Relaxed structures from a DFT study of interstitial Ti at the Lomer edge dislocation in Ge (Fd-3m)

They can include metastable forms and reference structures, such as a clean host or a free molecule. Learned potentials proposed many of the starting structures, and made any amorphous part.

The defect in the dipole's cell (Ge560Ti, net moment 2 μB), relaxed in r2SCAN:
561
Lattice="19.962 -20.1924 -2.0262 19.9653 20.1924 1.9898 0 0 16.0607" pbc="T T T"
Ge 20.082 -18.021 -0.013
Ge 22.178 -16.581 -0.02
Ge 18.24 -16.49 0.006
Ge 20.493 -12.262 -0.016
Ge 24.496 -12.268 -0.024
Ge 16.582 -12.217 -0.013
Ge 12.654 -12.1 -0.013
Ge 14.655 -10.773 -0.013
Ge 18.552 -10.797 -0.015
Ge 22.496 -10.814 -0.021
Ge 26.559 -10.845 -0.026
Ge 8.646 -6.781 -0.008
Ge 12.632 -6.78 -0.012
Ge 16.499 -6.617 -0.014
Ge 20.359 -6.499 -0.019
Ge 24.371 -6.466 -0.023
Ge 28.45 -6.34 -0.027
Ge 32.637 -6.27 -0.03
Ge 10.638 -5.478 -0.01
Ge 6.786 -5.27 -0.008
Ge 14.492 -5.269 -0.012
Ge 18.326 -5.059 -0.017
Ge 22.288 -5.035 -0.02
Ge 26.313 -4.954 -0.024
Ge 30.477 -4.857 -0.024
Ge 34.841 -4.93 -0.032
Ti 31.206 -1.893 -0.027
Ge 9.402 -1.313 -0.01
Ge 11.889 -1.314 -0.01
Ge 5.661 -0.82 -0.005
Ge 15.633 -0.818 -0.016
Ge 1.657 -0.737 -0.003
Ge 19.651 -0.743 -0.018
Ge 23.673 -0.693 -0.02
Ge 37.585 -0.675 -0.036
Ge 27.74 -0.584 -0.022
Ge 33.826 -0.411 -0.032
Ge 33.222 -1.846 1.859
Ge 19.714 -19.434 1.991
Ge 18.389 -15.097 2.012
Ge 22.345 -15.149 1.99
Ge 20.416 -13.674 1.999
Ge 24.43 -13.732 1.986
Ge 16.515 -13.59 1.993
Ge 10.64 -9.439 1.998
Ge 14.651 -9.435 1.995
Ge 18.545 -9.405 1.993
Ge 22.483 -9.369 1.989
Ge 26.545 -9.351 1.989
Ge 30.598 -9.316 1.976
Ge 8.63 -8.112 1.999
Ge 12.648 -8.11 1.996
Ge 16.573 -7.986 1.994
Ge 20.469 -7.923 1.991
Ge 24.477 -7.921 1.989
Ge 28.547 -7.834 1.987
Ge 10.642 -4.177 1.998
Ge 6.879 -3.909 2
Ge 14.406 -3.909 1.996
Ge 18.135 -3.643 1.991
Ge 22.084 -3.604 1.988
Ge 26.122 -3.507 1.986
Ge 35.064 -3.458 1.96
Ge 30.351 -3.294 1.978
Ge 8.874 -2.599 1.998
Ge 12.411 -2.601 1.998
Ge 5.212 -2.217 2.002
Ge 16.073 -2.216 1.993
Ge 20.001 -2.152 1.991
Ge 23.978 -2.11 1.991
Ge 37.23 -2.097 1.971
Ge 28.066 -2.01 1.988
Ge 8.287 1.977 2.002
Ge 13.008 1.977 1.995
Ge 4.13 2.121 2.007
Ge 17.171 2.119 1.991
Ge 21.189 2.16 1.989
Ge 25.137 2.219 1.99
Ge 36.162 2.3 2.028
Ge 28.857 2.555 1.977
Ge 32.394 2.557 1.968
Ge 10.646 3.251 1.998
Ge 6.319 3.506 2.002
Ge 14.977 3.505 1.995
Ge 19.087 3.607 1.991
Ge 23.07 3.644 1.99
Ge 26.848 3.872 1.973
Ge 34.392 3.889 1.974
Ge 30.623 4.139 1.964
Ge 8.618 7.838 1.999
Ge 12.668 7.842 1.996
Ge 16.75 7.929 1.993
Ge 20.764 7.921 1.988
Ge 24.671 7.968 1.983
Ge 28.598 8.088 1.981
Ge 10.639 9.35 1.998
Ge 14.682 9.357 1.995
Ge 18.755 9.374 1.991
Ge 22.699 9.392 1.985
Ge 26.595 9.414 1.983
Ge 30.607 9.417 1.979
Ge 24.743 13.576 1.983
Ge 16.835 13.745 1.993
Ge 20.872 13.697 1.989
Ge 22.912 15.133 1.987
Ge 18.938 15.164 1.99
Ge 33.46 -0.531 3.942
Ge 20.065 -18.028 3.999
Ge 22.166 -16.585 3.995
Ge 18.192 -16.536 4.001
Ge 20.495 -12.257 4.006
Ge 24.496 -12.269 3.996
Ge 16.577 -12.219 4.001
Ge 12.65 -12.103 4.003
Ge 14.651 -10.775 4.002
Ge 18.549 -10.799 4
Ge 22.497 -10.812 4
Ge 26.559 -10.847 3.996
Ge 8.646 -6.781 4.007
Ge 12.633 -6.779 4.004
Ge 16.503 -6.616 4.002
Ge 20.369 -6.497 3.998
Ge 24.395 -6.455 3.996
Ge 28.519 -6.307 3.987
Ge 32.659 -6.275 3.962
Ge 10.639 -5.478 4.005
Ge 6.785 -5.271 4.007
Ge 14.495 -5.27 4.004
Ge 18.333 -5.059 3.999
Ge 22.303 -5.035 3.996
Ge 26.355 -4.956 3.993
Ge 34.834 -4.925 3.964
Ge 30.564 -4.777 3.987
Ge 9.398 -1.313 4.006
Ge 11.888 -1.312 4.006
Ge 5.651 -0.82 4.012
Ge 15.636 -0.818 4.001
Ge 1.631 -0.74 4.014
Ge 19.659 -0.743 4
Ge 23.69 -0.69 4
Ge 37.534 -0.681 3.981
Ge 27.782 -0.563 3.99
Ge 7.874 0.56 4.009
Ge 13.413 0.561 4.003
Ge 3.781 0.701 4.013
Ge 17.509 0.701 3.999
Ge 21.543 0.753 3.998
Ge 25.572 0.821 3.998
Ge 35.67 0.847 3.988
Ge 29.369 1.267 3.985
Ge 31.871 1.287 3.984
Ge 10.646 4.788 4.006
Ge 6.444 4.967 4.011
Ge 14.848 4.968 4.003
Ge 18.911 5.042 3.999
Ge 22.892 5.058 3.996
Ge 26.755 5.241 3.982
Ge 34.467 5.254 3.982
Ge 30.615 5.445 3.977
Ge 8.596 6.321 4.008
Ge 12.693 6.323 4.005
Ge 16.822 6.463 4.002
Ge 20.856 6.496 3.998
Ge 24.743 6.592 3.987
Ge 28.618 6.749 3.984
Ge 32.603 6.76 3.983
Ge 18.757 10.826 3.999
Ge 22.7 10.786 3.993
Ge 26.595 10.754 3.991
Ge 14.682 10.865 4
Ge 24.672 12.204 3.991
Ge 16.759 12.281 3.999
Ge 20.773 12.27 3.996
Ge 12.666 12.386 3.992
Ge 23.113 16.55 3.995
Ge 19.162 16.599 3.995
Ge 21.25 18.046 3.993
Ge 19.698 -19.439 6.004
Ge 22.341 -15.153 6.003
Ge 18.367 -15.122 6.006
Ge 20.402 -13.691 6.004
Ge 24.426 -13.735 6
Ge 16.514 -13.589 6.009
Ge 10.639 -9.44 6.013
Ge 14.65 -9.435 6.01
Ge 18.545 -9.405 6.008
Ge 22.492 -9.361 6.003
Ge 26.558 -9.337 5.999
Ge 30.605 -9.31 5.99
Ge 8.63 -8.113 6.015
Ge 12.648 -8.111 6.011
Ge 16.573 -7.987 6.009
Ge 20.471 -7.923 6.006
Ge 24.486 -7.915 6.003
Ge 28.566 -7.816 5.997
Ge 10.641 -4.176 6.013
Ge 6.872 -3.909 6.015
Ge 14.412 -3.908 6.011
Ge 18.155 -3.641 6.006
Ge 22.131 -3.6 6.003
Ge 26.242 -3.492 5.999
Ge 34.966 -3.485 5.986
Ge 30.6 -3.214 5.983
Ge 8.87 -2.6 6.013
Ge 12.412 -2.602 6.013
Ge 5.199 -2.219 6.018
Ge 16.084 -2.217 6.008
Ge 20.028 -2.152 6.006
Ge 24.044 -2.11 6.004
Ge 37.166 -2.103 5.985
Ge 28.213 -1.97 5.998
Ge 33.005 -1.95 5.962
Ge 8.282 1.976 6.017
Ge 13.008 1.978 6.01
Ge 4.12 2.119 6.021
Ge 17.171 2.12 6.007
Ge 21.189 2.161 6.005
Ge 25.14 2.218 6.003
Ge 36.09 2.235 5.994
Ge 28.84 2.572 5.989
Ge 32.387 2.582 5.992
Ge 10.644 3.251 6.014
Ge 6.313 3.504 6.017
Ge 14.976 3.505 6.011
Ge 19.087 3.608 6.007
Ge 23.07 3.642 6.005
Ge 26.837 3.883 5.994
Ge 34.387 3.895 5.991
Ge 30.61 4.151 5.99
Ge 8.62 7.841 6.016
Ge 12.668 7.845 6.011
Ge 16.748 7.932 6.009
Ge 20.763 7.922 6.004
Ge 24.673 7.965 5.997
Ge 28.6 8.082 5.994
Ge 10.642 9.354 6.012
Ge 14.681 9.362 6.009
Ge 18.755 9.376 6.007
Ge 22.701 9.389 5.999
Ge 26.597 9.41 5.997
Ge 30.605 9.416 5.995
Ge 24.742 13.575 6
Ge 20.87 13.698 6.004
Ge 16.834 13.753 6.003
Ge 22.91 15.132 6.001
Ge 18.935 15.165 6.001
Ge 20.064 -18.029 8.009
Ge 22.164 -16.587 8.007
Ge 18.191 -16.537 8.008
Ge 20.495 -12.258 8.004
Ge 24.499 -12.266 8.005
Ge 16.577 -12.22 8.017
Ge 12.65 -12.104 8.018
Ge 14.651 -10.776 8.017
Ge 18.55 -10.8 8.014
Ge 22.498 -10.813 8.004
Ge 26.563 -10.842 8.004
Ge 8.646 -6.781 8.022
Ge 12.634 -6.779 8.018
Ge 16.507 -6.615 8.016
Ge 20.378 -6.494 8.011
Ge 24.411 -6.449 8.007
Ge 28.548 -6.292 8.003
Ge 32.659 -6.281 8.001
Ge 10.639 -5.478 8.02
Ge 6.784 -5.271 8.022
Ge 14.497 -5.27 8.018
Ge 18.339 -5.06 8.013
Ge 22.316 -5.035 8.01
Ge 26.381 -4.954 8.006
Ge 34.825 -4.941 7.998
Ge 30.602 -4.75 8.003
Ge 9.397 -1.312 8.02
Ge 11.887 -1.312 8.02
Ge 5.644 -0.821 8.026
Ge 15.64 -0.819 8.015
Ge 1.619 -0.743 8.027
Ge 19.667 -0.744 8.013
Ge 23.706 -0.692 8.01
Ge 37.509 -0.687 7.994
Ge 27.812 -0.557 8.007
Ge 33.41 -0.553 7.998
Ge 7.87 0.559 8.024
Ge 13.415 0.56 8.017
Ge 3.772 0.699 8.027
Ge 17.513 0.7 8.013
Ge 21.551 0.751 8.011
Ge 25.585 0.82 8.009
Ge 35.638 0.834 7.996
Ge 29.366 1.293 8.003
Ge 31.861 1.298 8.002
Ge 10.646 4.788 8.021
Ge 6.442 4.967 8.024
Ge 14.848 4.97 8.017
Ge 18.909 5.043 8.014
Ge 22.89 5.059 8.01
Ge 26.75 5.245 8.005
Ge 34.47 5.255 8
Ge 30.608 5.45 8.002
Ge 8.596 6.322 8.023
Ge 12.693 6.325 8.02
Ge 16.82 6.466 8.017
Ge 20.854 6.496 8.012
Ge 24.74 6.594 8.006
Ge 28.613 6.754 8.004
Ge 32.601 6.757 8.001
Ge 18.755 10.83 8.013
Ge 22.701 10.784 8.008
Ge 26.597 10.75 8.006
Ge 14.68 10.874 8.013
Ge 24.674 12.201 8.006
Ge 16.757 12.288 8.012
Ge 20.773 12.269 8.01
Ge 12.666 12.401 8.01
Ge 19.116 16.597 8.012
Ge 23.093 16.55 8.01
Ge 21.221 18.042 8.009
Ge 19.714 -19.434 10.017
Ge 22.345 -15.15 10.012
Ge 18.389 -15.098 9.998
Ge 20.415 -13.676 10.007
Ge 24.429 -13.734 10.01
Ge 16.515 -13.591 10.024
Ge 10.641 -9.439 10.027
Ge 14.652 -9.434 10.023
Ge 18.547 -9.405 10.02
Ge 22.488 -9.367 10.013
Ge 26.558 -9.339 10.01
Ge 30.604 -9.311 10.014
Ge 8.63 -8.112 10.029
Ge 12.649 -8.11 10.025
Ge 16.575 -7.987 10.023
Ge 20.473 -7.923 10.017
Ge 24.484 -7.919 10.011
Ge 28.565 -7.817 10.009
Ge 10.641 -4.176 10.028
Ge 6.872 -3.909 10.029
Ge 14.412 -3.908 10.025
Ge 18.154 -3.642 10.02
Ge 22.13 -3.6 10.016
Ge 26.242 -3.492 10.012
Ge 34.966 -3.485 10.011
Ge 30.6 -3.214 10.022
Ge 8.87 -2.6 10.027
Ge 12.412 -2.602 10.027
Ge 5.199 -2.219 10.033
Ge 16.084 -2.217 10.022
Ge 20.028 -2.153 10.02
Ge 24.044 -2.11 10.016
Ge 37.166 -2.103 10.003
Ge 28.213 -1.97 10.015
Ge 33.006 -1.95 10.034
Ge 8.282 1.976 10.03
Ge 13.008 1.977 10.024
Ge 4.12 2.118 10.034
Ge 17.171 2.119 10.02
Ge 21.189 2.161 10.016
Ge 25.139 2.218 10.014
Ge 36.089 2.234 9.998
Ge 28.84 2.572 10.018
Ge 32.387 2.582 10.012
Ge 10.644 3.25 10.027
Ge 6.313 3.503 10.03
Ge 14.976 3.505 10.024
Ge 19.087 3.608 10.02
Ge 23.07 3.642 10.016
Ge 26.837 3.883 10.015
Ge 34.387 3.895 10.009
Ge 30.61 4.151 10.015
Ge 8.622 7.844 10.029
Ge 12.669 7.848 10.026
Ge 16.746 7.936 10.024
Ge 20.761 7.924 10.019
Ge 24.672 7.964 10.016
Ge 28.6 8.081 10.015
Ge 10.644 9.36 10.028
Ge 14.678 9.37 10.025
Ge 18.753 9.379 10.022
Ge 22.7 9.39 10.017
Ge 26.597 9.41 10.015
Ge 30.605 9.415 10.01
Ge 24.74 13.575 10.013
Ge 20.867 13.698 10.019
Ge 16.834 13.751 10.023
Ge 22.906 15.131 10.016
Ge 18.93 15.163 10.02
Ge 20.082 -18.021 12.021
Ge 22.178 -16.581 12.021
Ge 18.24 -16.49 12.003
Ge 20.492 -12.263 12.023
Ge 24.496 -12.27 12.017
Ge 16.581 -12.218 12.029
Ge 12.654 -12.101 12.034
Ge 14.655 -10.774 12.031
Ge 18.552 -10.798 12.028
Ge 22.495 -10.816 12.02
Ge 26.558 -10.848 12.014
Ge 8.646 -6.781 12.036
Ge 12.634 -6.779 12.033
Ge 16.504 -6.616 12.03
Ge 20.37 -6.497 12.024
Ge 24.395 -6.457 12.017
Ge 28.519 -6.307 12.019
Ge 32.66 -6.276 12.04
Ge 10.639 -5.478 12.035
Ge 6.785 -5.27 12.037
Ge 14.495 -5.27 12.032
Ge 18.334 -5.06 12.028
Ge 22.304 -5.035 12.024
Ge 26.354 -4.957 12.018
Ge 34.833 -4.925 12.033
Ge 30.565 -4.778 12.017
Ge 9.398 -1.313 12.035
Ge 11.888 -1.312 12.034
Ge 5.65 -0.82 12.04
Ge 15.636 -0.819 12.029
Ge 1.631 -0.741 12.042
Ge 19.659 -0.743 12.026
Ge 23.69 -0.691 12.02
Ge 37.533 -0.682 12.006
Ge 27.782 -0.563 12.023
Ge 7.874 0.56 12.038
Ge 13.413 0.56 12.031
Ge 3.78 0.701 12.041
Ge 17.509 0.701 12.027
Ge 21.543 0.752 12.023
Ge 25.571 0.821 12.019
Ge 35.67 0.847 12.005
Ge 29.369 1.267 12.021
Ge 31.871 1.287 12.019
Ge 10.647 4.788 12.034
Ge 6.445 4.968 12.037
Ge 14.848 4.969 12.031
Ge 18.91 5.043 12.027
Ge 22.891 5.059 12.023
Ge 26.755 5.24 12.027
Ge 34.466 5.253 12.019
Ge 30.614 5.445 12.028
Ge 8.598 6.322 12.035
Ge 12.693 6.325 12.033
Ge 16.82 6.465 12.03
Ge 20.855 6.496 12.026
Ge 24.743 6.592 12.025
Ge 28.618 6.749 12.025
Ge 32.603 6.759 12.018
Ge 18.755 10.83 12.031
Ge 22.699 10.787 12.023
Ge 26.594 10.754 12.02
Ge 14.68 10.873 12.038
Ge 24.672 12.204 12.021
Ge 16.756 12.288 12.034
Ge 20.772 12.271 12.026
Ge 12.665 12.401 12.043
Ge 19.116 16.597 12.029
Ge 23.093 16.55 12.025
Ge 21.22 18.042 12.025
Ge 33.459 -0.531 12.053
Ge 19.747 -19.426 14.034
Ge 18.382 -15.107 14.036
Ge 22.347 -15.15 14.031
Ge 20.412 -13.681 14.033
Ge 24.431 -13.732 14.028
Ge 16.52 -13.586 14.039
Ge 10.64 -9.438 14.042
Ge 14.652 -9.434 14.039
Ge 18.545 -9.405 14.036
Ge 22.483 -9.37 14.029
Ge 26.545 -9.351 14.021
Ge 30.598 -9.317 14.028
Ge 8.63 -8.111 14.044
Ge 12.649 -8.11 14.041
Ge 16.574 -7.986 14.038
Ge 20.469 -7.923 14.033
Ge 24.477 -7.922 14.025
Ge 28.547 -7.835 14.02
Ge 10.642 -4.177 14.043
Ge 6.879 -3.909 14.044
Ge 14.407 -3.909 14.04
Ge 18.136 -3.643 14.035
Ge 22.084 -3.605 14.031
Ge 26.123 -3.508 14.025
Ge 35.06 -3.458 14.037
Ge 30.351 -3.299 14.03
Ge 8.874 -2.599 14.043
Ge 12.411 -2.602 14.042
Ge 5.212 -2.217 14.048
Ge 16.073 -2.216 14.037
Ge 20.001 -2.152 14.035
Ge 23.979 -2.111 14.029
Ge 37.229 -2.096 14.017
Ge 28.068 -2.009 14.027
Ge 8.287 1.977 14.045
Ge 13.009 1.977 14.039
Ge 4.13 2.121 14.048
Ge 17.171 2.119 14.035
Ge 21.189 2.16 14.032
Ge 25.136 2.219 14.026
Ge 36.163 2.3 13.965
Ge 28.857 2.555 14.03
Ge 32.394 2.556 14.036
Ge 10.646 3.251 14.042
Ge 6.319 3.506 14.044
Ge 14.976 3.505 14.039
Ge 19.087 3.608 14.035
Ge 23.069 3.644 14.03
Ge 26.848 3.871 14.036
Ge 34.392 3.888 14.027
Ge 30.624 4.138 14.041
Ge 8.62 7.84 14.043
Ge 12.668 7.844 14.042
Ge 16.748 7.932 14.038
Ge 20.763 7.921 14.033
Ge 24.671 7.968 14.03
Ge 28.598 8.088 14.027
Ge 10.641 9.354 14.044
Ge 14.68 9.361 14.042
Ge 18.754 9.375 14.037
Ge 22.699 9.391 14.031
Ge 26.595 9.414 14.028
Ge 30.607 9.417 14.025
Ge 24.741 13.576 14.028
Ge 20.869 13.699 14.034
Ge 16.834 13.754 14.044
Ge 22.909 15.133 14.032
Ge 18.935 15.166 14.039
Ge 33.218 -1.845 14.135
Ge 13.412 0.561 16.047
Ge 17.505 0.701 16.043
Ge 21.534 0.753 16.041
Ge 25.547 0.83 16.039
Ge 35.877 1.021 16.026
Ge 29.37 1.228 16.034
Ge 31.924 1.202 16.033
Ge 14.849 4.968 16.047
Ge 18.911 5.041 16.043
Ge 22.892 5.057 16.04
Ge 26.754 5.245 16.035
Ge 34.477 5.255 16.03
Ge 30.612 5.459 16.033
Ge 12.693 6.323 16.049
Ge 16.822 6.463 16.046
Ge 20.856 6.495 16.042
Ge 24.74 6.594 16.036
Ge 28.614 6.757 16.034
Ge 32.609 6.76 16.031
Ge 18.757 10.826 16.044
Ge 22.7 10.787 16.038
Ge 26.595 10.755 16.036
Ge 24.672 12.205 16.036
Ge 16.759 12.281 16.047
Ge 20.773 12.27 16.041
Ge 19.16 16.599 16.046
Ge 23.112 16.55 16.04
Ge 21.25 18.046 16.042
Ge 7.881 0.561 16.054
Ge 3.797 0.705 16.058
Ge 10.646 4.787 16.05
Ge 6.445 4.967 16.054
Ge 8.596 6.321 16.051
Ge 14.682 10.865 16.051
Ge 12.666 12.385 16.062
